DFT (LDA) predicts that Sc-substituted rutile TiO2 with interstitial lithium (16-f.u. supercell, 1 Sc_Ti, 1 Li_i) (most stable configuration found, fully relaxed cell, P1 symmetry, parent rutile axes a ≤ b, monodomain response at 0 K and fixed strain) (remark: the same calculation in r2SCAN+rVV10 missed its lab check; the rutile cell can't hold a distortion that may lower it; undoped rutile TiO2 comes out much too soft) has a Tr(ε_static)/3 of 146, a static κ along the a axis of 115, a static κ along the b axis of 132 and an ε_c(0) of 192.
r²SCAN with semicore states predicts that a Zn atom (bonded to 4 O at 1.94 to 2.11 Å) in amorphous In-Ga-Zn-O (In:Ga:Zn = 2:1:1) (quenched, defect-free, sample ID 8) (remark: such values missed their lab check; a learned potential made the glass) has a ⁶⁷Zn quadrupolar coupling constant C_Q of 22.1 MHz.
rev-vdW-DF2 predicts that Al(C2H5)3 adsorbed on Al-terminated D023-ZrAl3(110) (remark: this method missed its lab check; some starts fell apart, so it may be short-lived) has an E_ad (negative = bound) of -1.38 eV and a formation energy, ΔE_form, using solid Al, CH4 gas and H2 gas as references of 3.03 eV.
HSE06-D3(BJ)//r²SCAN+rVV10 predicts that the reaction O-W(NtBu)2(NMe2)* + NH2 → O-W(NtBu)2(NMeCH2)* + NH3 (hydrogen abstraction by a radical; following O-H* + W(NtBu)2(NMe2)2 → O-W(NtBu)2(NMe2)* + HNMe2; the grafted W is bonded to one O of the surface) on (101)-oriented alpha-cristobalite SiO2 with a silanol number of 4.9 OH/nm2 (all single silanols) (cell area 1.63 nm²) (remark: not checked against measurements; no other adsorption site was searched) has a pre-reaction adsorption energy (negative = energetically favorable) of -0.17 eV.
LAK on r²SCAN geometries predicts that As-substituted diamond (Fd-3m, As/(As+C) = 3.12%, As content 5.5×10²¹ cm⁻³) (non-SOC calculation, ordered array of neutral impurities, host at its undoped r2SCAN lattice constants) (remark: not checked against measurements) has a Fermi velocity relative to that of the undoped band, corrected for supercell zone folding of 0.95, a retained spectral weight (unfolded band, Fermi surface) of 92 %, an As contribution to the band at the Fermi level of 15 % and a percentage contribution of the replaced atom to the undoped band at the Fermi level of 3.1 %.
r²SCAN on HSE06 geometries gives Mn on Al's site in α-Al2O3 [R-3c] (charge -1, spin 5/2, about C3 symmetry, nucleus: Al with 6 O at 1.85 to 1.99 Å, 3.41 Å from the atom with the most spin, mean of 3 alike) a quadrupole coupling constant C_Q(²⁷Al) of -5.22 MHz and a net unpaired spin inside the atomic Voronoi polyhedron of 0.003 electrons.
rev-vdW-DF2//r²SCAN+rVV10 predicts that the etch step (*Ge)2(*GeI)GeI + Br(g) → (*Ge)2GeIBr + *GeI• (Br• breaking the Ge-Ge dimer bond) on Ge(100)-(2×1), with one I on each dimer atom (1.28 nm² cell) (remark: r2SCAN+rVV10 missed its lab check on barriers; its electronic state is in doubt; semilocal DFT tends to lower or remove radicals' barriers; the etchant has already bound at the start; the saddle may be that of another motion; without the halogen atom's spin-orbit coupling) has an energy of the TS referenced to the separated reactants of -0.67 eV.
harmonic transition-state theory on r²SCAN+rVV10//rev-vdW-DF2 gives the reaction Ru(cymene)(chd)* → Ru(cyclo[C(C(CH3)2)CHCHC(CH3)CHCH])(chd)* + H* on Ru(0001) precovered with 7.5 O per nm² (1.59 nm² cell, chd: 1,3-cyclohexadiene, cymene: p-cymene) (remark: the same calculation in rev-vdW-DF2 missed its lab check on clean surfaces' barriers; includes a transfer of charge that depends on the cell, and is probably overstated; may be too fast, as any rise to the separated fragments isn't counted) a log10(k_1/s⁻¹), forward step, T = 200 °C of 6.5, a log10(k_1/s⁻¹), forward step, T = 300 °C of 7.6 and a log10(k_1/s⁻¹), forward step, T = 400 °C of 8.4.
hybrid DFT (HSE06) gives Cr incorporated on the Y sublattice in rhombohedral yttrium oxide fluoride [R-3m, rhombohedral] a d_min(Cr–O), q = -3 of 2.03 Å and a Cr off-site displacement, q = -3 of 0.78 Å.
HISS gives a-Y2O3/a-SiO2 interface with a nearby oxygen vacancy (3.7 Å into the amorphous Y2O3 from interface 1, site bonded to 3 Y, E_F at the VBM of amorphous Y2O3, vs. O2 molecules) (remark: one site in one model; a lower structure may be missing; not checked against measurements) an E^f (q = +2) of -2.32 eV.
rev-vdW-DF2 gives gaseous Mn(C9H9S)(CO)3 (from the crystal with space group P21/m, Z = 2 per primitive cell) a dipole moment of 4.79 D, a lowest harmonic frequency of 28 cm^-1 and an average manganese–carbon bond length of 2.030 Å.
r²SCAN-D4/SMD//B3LYP-D4 predicts that the aqueous cleavage of the B-O bond of B(OH)2-OSi(OH)3 (a cluster model of borosilicate glass) by HF (2 further explicit waters, etchant at 1 mol/L, an alternative to the lowest path found, associative path) (remark: this method missed its lab check) has a maximum Gibbs energy rise from the reactants or any minimum to a later transition state at 25 °C of 47.3 kJ mol⁻¹.
DFT (r2SCAN) predicts that an O atom (bonded to 1 In and 2 Ga; 2.97 Å from the defect) at interstitial H (charge -1; as H on metal; nearest metals Ga at 1.6 Å, Ga at 2.0 Å, Ga at 2.9 Å, In at 3.0 Å and Zn at 3.3 Å) in amorphous In-Ga-Zn-O (In:Ga:Zn = 1:3:6) (remark: not checked against measurements; a learned potential made the glass; usually not the lowest form at this charge; without the cell's charged background, about 0.2 eV higher per unit of positive charge; with the core hole its sign may differ) has an initial-state O 1s binding energy relative to the average for oxygen in the defect-free film of 0.42 eV and an O 1s BE shift (initial state only, same atom, defective minus pristine) of 0.05 eV.
hybrid DFT (HSE06) predicts that free-standing 1T-HfSe2 monolayer with an H interstitial inside the layer (remark: depends on the cell's size; the same atoms are lower as another defect; not checked against measurements) has a binding energy of the free neutral atom to the sheet (positive if bound) of 0.56 eV.
r²SCAN+rVV10 gives the band of the symmetric Ru-C stretch of CH bonded to two C and Ru (one mode per cell) at the reacting site after the step RuCp2 → Ru(C5H5)* + C5H5* on O/Ir(111) at θ = 1/4 ML, fcc hollow sites, (2×2) (1.0 nm² surface cell) (remark: such values missed their lab check in r2SCAN+rVV10; the product may have lower forms) a band position (harmonic approximation) of 344 cm^-1 and a vibrational wavenumber in the harmonic approximation with hydrogen exchanged for deuterium of 329 cm^-1.
hybrid DFT (HSE06) gives an O–Ta defect pair (O_i–Ta_Zr) in monoclinic zirconium(IV) oxide (charge 0, spin 1/2, about C1 symmetry, nucleus: Zr with 7 O at 2.06 to 2.30 Å, 3.12 Å from the atom with the most spin) (remark: this charge is never the stable one; the isotropic part is numerically unsure by about 3 MHz; the isotropic part lacks core polarization) an A(⁹¹Zr) principal value (smallest in magnitude) of 6.01 MHz, an intermediate-magnitude principal value of the ⁹¹Zr hyperfine tensor of 6.32 MHz and a ⁹¹Zr principal hyperfine coupling constant of largest magnitude of 6.85 MHz.